First-principles data

1. osmium(VIII) oxide (OsO4) (C2/c, #15): BEEF-vdW ΔH_f -1.05 eV per atom [expt.: formation enthalpy -94.2 kcal/mol (yellow, 298 K)]
2. Fe2P-type dinickel phosphide: r2SCANh cell length a 5.793 angstrom, c-axis lattice parameter 3.321 angstrom [expt.: a = 5.86, c = 3.37 Å (C22 type)]